Calculated properties

1. crystalline Hf3Nb in contact with amorphous Al2O3, with 4.5 interfacial O atoms per nm²: DFT (r2SCAN) (remark: a learned potential made the glass) metal work function after separation from the dielectric 3.895 eV, unrelaxed work of adhesion 2.690 J/m2
2. film of tetragonal BaSe3(100) on tetragonal AuBr(001): r2SCAN+rVV10 with HSE06 band edges valence band offset Ev(film) − Ev(substrate) 0.08 eV, conduction band offset Ec(film) − Ec(substrate) -0.57 eV